compound & space group & case & method & remark & result \\
\hline
monoclinic ZrO2 & P21/c & Nb on Zr's site next to Sr on Zr's site, charge 0, spin 1/2, about C1 symmetry, nucleus: Zr with 7 O at 2.04 to 2.32 Å, 3.91 Å from the atom with the most spin & r2SCAN on HSE06 geometries & this charge is never the stable one; the sign means little, as η is near 1 & C_Q(⁹¹Zr) 23.8 MHz \\
HfZrO4 & Pc & Al on Zr's site next to Sc on Hf's site, polar orthorhombic phase, Hf and Zr in alternate (001) planes, charge -1, spin 1/2, about C1 symmetry, nucleus: Zr with 7 O at 2.03 to 2.31 Å, 4.72 Å from the atom with the most spin & HSE06 & this charge is never the stable one & C_Q(⁹¹Zr) 23.7 MHz; electric field gradient asymmetry parameter 0.84; N↑ − N↓ in the atom's Voronoi cell 0.001 electrons \\